First-principles data

Task: estimate the HSE06 result for the Ir-Rh compound IrRh3 [P-6m2].
Answer: near-Fermi-level density of states (DOS, window half-width ≈ 0.2 eV) 1.237 states/eV per atom and average electron speed at the Fermi level 4.609 10⁵ m/s

Task: estimate the r²SCAN result for Cs2ThCl4Br2 [C2/m].
Answer: E_form -2.41 eV/atom

Task: estimate the MS1 result for the iridium germanide Ir3Ge [I4/mcm].
Answer: volume per atom 13.9 Å³/atom

Task: estimate the r²SCAN result for the vanadium niobium tungsten carbide VNbWC3 [I4mm].
Answer: lattice parameter a 3.077 Å, lattice parameter c 13.06 Å, mass density 9.772 g/cc, mean nearest-neighbour (NN) spacing 2.099 Å, smallest first-neighbour distance of niobium 2.102 Å and longest Nb–neighbour distance in the first coordination sphere 2.311 Å

Task: estimate the LDA result for the platinum titanium niobium sulfide PtTiNb2S8 [P3m1] (+1.2% equibiaxial strain in (0001)).
Answer: volume per atom 18.1 Å³/atom

Q: What does r2SCAN+D3(BJ) give for CuAgGeS2Te [P1]?
A: The enthalpy of mixing ΔH_mix from the Imm2 end members Ag2GeS2Te and Cu2GeS2Te is -2.667 meV atom⁻¹.

Q: What does HSE06 give for HfZrCu [P4/mmm] (on the lattice of HfTiCu)?
A: The calculated band gap Eg is 0.00 eV.

Q: What does HISS give for Cd2Pb2SeS3 [C2]?
A: The calculated Eg (direct) is 2.207 eV and the directionally averaged hole effective mass (harmonic mean) is 0.354 m₀.

Q: What does PET-OMAD-S (machine-learned potential) give for TiRu2Ge [Fm-3m]?
A: The incompressibility is 227 GPa.

Q: What does r²SCAN give for the Co-Pd-Ni compound CoPdNi4 [Cmmm]?
A: The near-Fermi-level density of states (DOS, window half-width ≈ 0.2 eV) is 1.052 states/eV per atom, the degree of spin polarisation around EF is -71.45 % and the largest atomic spin magnetic moment is 2.104 Bohr magnetons.

Q: What does PET-OMat-S (machine-learned potential) give for the Ti-Pd-Ni-Al compound Ti2PdNi3Al2 [P-4m2] ([001], [100] shear strain component = +1.5%)?
A: The lowest optical phonon frequency at Γ (imaginary shown as negative) is 60.32 cm-1.

Task: estimate the HSE06 result for the cadmium gadolinium platinum germanide CdGdPtGe2 [F222].
Answer: net magnetization 1.42 μB per atom